DFT results

Within MACE-MPA-0 (machine-learned potential), cubic NbNiSi (F-43m) is found to have a ΔHf of -0.41 eV atom⁻¹.
Within PBEsol, a 2D sheet of GeSb2S4 is found to have a ΔHf of -0.24 eV atom⁻¹.